DFT results

N12 run on ZrNiAuAl(10-10) surface (P-3m1), 11.0 Å slab finished: mean density of states in a window of roughly ±0.2 eV centred on EF = 0.668 states/eV per atom
DFT (r2SCAN) run on ZrPtPdIn (F-43m) finished: mean density of states in a window of roughly ±0.2 eV centred on EF = 0.599 states/eV per atom, ⟨vF⟩ = 4.703 10⁵ m/s
DFT-PBEsol run on Au3Sn2Bi2 (C2/m), (110) surface, 4.0 Å film (remark: doubtful) finished: mean density of states in a window of roughly ±0.2 eV centred on EF = 0.474 states/eV per atom
MS-B86bl run on YCo2Si2 (I4/mmm), (100) surface, 5.7 Å film finished: mean density of states in a window of roughly ±0.2 eV centred on EF = 0.806 states/eV per atom
DFT-PBEsol run on PdNi7(11-20) surface (R-3m), 3.8 Å slab finished: mean density of states in a window of roughly ±0.2 eV centred on EF = 1.781 states/eV per atom, spin polarisation near the Fermi level = -78.71 %, largest local magnetic moment (spin contribution) = 0.868 μB
r2SCAN+SOC run on HfNb2B4(100) surface (Immm), 7.9 Å slab finished: mean density of states in a window of roughly ±0.2 eV centred on EF = 0.274 states/eV per atom
DFT (r2SCAN) run on Zr2NbCN2(001) surface (I4/mmm), 13.7 Å slab finished: mean density of states in a window of roughly ±0.2 eV centred on EF = 0.301 states/eV per atom
hybrid DFT (HSE06) run on Y4Ir2Pd(10-11) surface (R-3m), 4.1 Å slab finished: mean density of states in a window of roughly ±0.2 eV centred on EF = 0.605 states/eV per atom
DFT-PBEsol run on ScZr2Zn5(100) surface (I4/mmm), 6.6 Å slab finished: mean density of states in a window of roughly ±0.2 eV centred on EF = 0.842 states/eV per atom
hybrid DFT (HSE06) run on Zr5TaZn4 (P4/mmm) finished: mean density of states in a window of roughly ±0.2 eV centred on EF = 0.489 states/eV per atom
DFT-PBEsol run on Ni8P (I4/mmm) finished: mean density of states in a window of roughly ±0.2 eV centred on EF = 1.256 states/eV per atom, spin polarisation near the Fermi level = -40.62 %, shear modulus (VRH average) = 80.09 GPa, Hill-averaged Young's modulus = 215.8 GPa, single-crystal elastic constant C11 = 385.4 GPa, single-crystal elastic constant C12 = 121.2 GPa
DFT-PBEsol run on Pd2NiTe4 (C2/m) finished: mean density of states in a window of roughly ±0.2 eV centred on EF = 0.522 states/eV per atom, shear modulus (VRH average) = 29.64 GPa, Hill-averaged Young's modulus = 80.52 GPa, νH = 0.358, longitudinal wave velocity of the polycrystalline aggregate = 3.942 km/s, speed of sound (shear waves, polycrystal) = 1.852 km/s
DFT (r2SCAN) run on Ta3WMo (C2/m) finished: mean density of states in a window of roughly ±0.2 eV centred on EF = 0.743 states/eV per atom
DFT (r2SCAN) run on WMoC (Pca21), (100) surface, 9.0 Å film finished: mean density of states in a window of roughly ±0.2 eV centred on EF = 0.538 states/eV per atom
DFT-PBEsol run on Hf2AlSi2(100) surface (Immm), 9.6 Å slab finished: mean density of states in a window of roughly ±0.2 eV centred on EF = 0.508 states/eV per atom
hybrid DFT (HSE06) run on ZrCoGe(001) surface (Pnma), 7.1 Å slab finished: mean density of states in a window of roughly ±0.2 eV centred on EF = 0.619 states/eV per atom